DFT results

Calculations on an N atom (in C6H4N3; bonded to C and N, and to Hf of the surface) of reacted benzotriazole (split into C6H4N3 (on Hf) and H (on O)) on bare monoclinic HfO2(-111) (coverage 0.76 per nm²) with PBEsol ΔSCF on r2SCAN+rVV10 geometries (remark: not checked against measurements; other products may be lower) yield a core-level N 1s binding-energy shift (relative to N bonded to N and C in gaseous benzotriazole) of -0.74 eV.
Calculations on an N atom (bonded to 2 C and Si, and to Zr of the surface; one of 2 alike) of intact adsorbed SiH(NMe2)3 on bare monoclinic ZrO2(-111) (coverage 0.75 per nm²) with r2SCAN ΔSCF on r2SCAN+rVV10 geometries (remark: not checked against measurements) yield a N 1s binding energy shift with respect to N bound to 2 C and one Si in gaseous tris(dimethylamino)silane of -0.82 eV, an initial-state N 1s binding-energy shift vs. N bound to 2 C and Si in gas-phase tris(dimethylamino)silane (TDMAS) of 0.77 eV and a core-hole screening contribution to the nitrogen 1s shift relative to N bonded to 2 C and Si in gaseous SiH(NMe2)3 of -1.59 eV.
Calculations on an N atom (in H3N2; bonded to H and N, and to Al of the surface) of the adsorbed product of the step N2H4 → NHNH2* + H* (N2H4 dissociates at a bond to H) on bare AlN(10-10) (coverage 1.08 per nm²) with r2SCAN ΔSCF on r2SCAN+rVV10 geometries (remark: not checked against measurements; the product may have lower forms) yield a N 1s CLS vs. the N site with 2 H and one N as bonded neighbors in gas-phase N₂H₄ of -2.39 eV, a ΔBE_initial-state(N 1s) vs. N bonded to 2 H and N in N₂H₄(g) of -0.24 eV and a core-hole screening contribution to the N 1s binding energy shift with respect to N bound to 2 H and another N in gaseous N₂H₄ of -2.15 eV.